Calculated properties

## Ir(111) with 0.25 ML of O in fcc hollows, (2×2), band of the O-H stretch of weakly hydrogen-bonded OH bonded to two Ir (one mode per cell) at the reacting site after the step RuCp2 → C10H9Ru* + H* (RuCp2 dissociates at a C-H bond of a ring), computational cell 1.0 nm² in area
r2SCAN+rVV10 results
remark: such values missed their lab check in r2SCAN+rVV10; the product may have lower forms
harm. freq.: 3237 cm⁻¹
harmonic band position after H → D exchange: 2358 cm⁻¹

## amorphous In-Ga-Zn-O (In:Ga:Zn = 4:1:1), O atom (bonded to 3 In and 1 Zn; 3.99 Å from the defect) at interstitial H (charge -1; as a hydroxyl; nearest metals In at 2.5 Å, In at 2.5 Å, Zn at 2.5 Å, In at 2.8 Å and In at 3.0 Å)
LAK on r2SCAN geometries results
remark: such values missed their lab check; a learned potential made the glass; metals trap two of the electrons, and in HSE06 such forms are almost never as stable as charge +1; includes a lasting rearrangement of the glass
electric quadrupole coupling constant C_Q of the O-17 nucleus: -2.12 MHz

## α-cristobalite SiO2(101) with 4.9 single silanols per nm², band of the Si-O stretch of OH bonded to Si (mixed with the motion of the slab's own bonds; the lower in wavenumber of 2 such; one mode per cell) at the reacting site after the step O-SiMe3* + ZrCl4 → O-ZrCl3* + SiMe3Cl (earlier: SiMe3(NMe2) binds at O-H and loses NMe2 as HNMe2), 1.6 nm² cell
PBEsol results
remark: such values missed their lab check in r2SCAN+rVV10; the product may have lower forms
harm. freq.: 913 cm⁻¹

## fluorinated (-111) face of monoclinic-phase HfO2 carrying 18.3 fluorine atoms per square nanometer, surface Hf atom (bonded to 7 O and F; 5.5 Å below the adsorbate-free surface's top heavy atom) beside intact adsorbed AlEt3, coverage = 0.76/nm2
r2SCAN ΔSCF on r2SCAN+rVV10 geometries results
remark: its lab check passed, but had no case like this; the surface is metastable, as it has a lower form; partly dissociated, with a bond stretched by over 18%; a bond of the surface opens; less sure for a transition metal in a compound
Hf 4f7/2 CLS relative to the substrate component: 0.06 eV
initial-state component of the Hf 4f7/2 binding energy shift with respect to the substrate line: 0.10 eV
relaxation contribution to the Hf 4f7/2 chemical shift with respect to the substrate peak: -0.04 eV

## Zn(C2H5)2 on the (110) surface of molybdenum precovered with 3.6 C2H5 species per nm², slab area 1.12 × 10⁻¹⁴ cm² per cell
rev-vdW-DF2 results
remark: this method missed its lab check on clean surfaces; the layer rearranges into a higher form than its reference, and a lower one may exist; an adsorbed state may be short-lived
chemisorption or physisorption energy (negative if bound): -1.38 eV

## amorphous Ga-Zn mixed oxide with a molar Ga-to-Zn ratio of 5:1, O atom (of a hydroxyl; neighbours Ga at 1.88 Å (which has 4 O), Ga at 1.91 Å (5 O); H at 0.997 Å; 1.0 Å from the defect) at interstitial H (charge +1; as a hydroxyl; nearest metals Ga at 2.5 Å, Ga at 2.6 Å, Ga at 2.6 Å, Ga at 2.7 Å and Ga at 3.3 Å)
r²SCAN results
remark: not checked against measurements; a learned potential made the glass; includes a lasting rearrangement of the glass; without the cell's charged background, about 0.2 eV higher per unit of positive charge; with the core hole its sign may differ
initial-state O 1s core-level binding energy shift relative to the O average in the defect-free film: 0.45 eV
change in the atom's initial-state O 1s binding energy on introducing the defect: 0.33 eV

## amorphous Ga-Zn mixed oxide with a molar Ga-to-Zn ratio of 1:5, O atom (bonded to 1 Ga and 3 Zn at 1.89 to 2.11 Å), pristine, quenched model 3
r2SCAN with semicore states results
remark: such values missed their lab check; a learned potential made the glass
electric quadrupole coupling constant C_Q of the O-17 nucleus: -2.80 MHz

## amorphous In-Ga-Zn-O (In:Ga:Zn = 5:1:6), Zn atom (bonded to 4 O; 3.80 Å from the defect) at interstitial H (charge -1; as a hydroxyl; nearest metals Zn at 2.3 Å, Zn at 2.4 Å, Zn at 2.5 Å, In at 2.9 Å and Zn at 2.9 Å)
r²SCAN results
remark: such values missed their lab check; a learned potential made the glass; it may ionize in a larger cell; metals trap two of the electrons, and in HSE06 such forms are almost never as stable as charge +1; includes a lasting rearrangement of the glass
⁶⁷Zn quadrupolar coupling constant C_Q: 15.2 MHz
asymmetry parameter η of the electric field gradient tensor: 0.39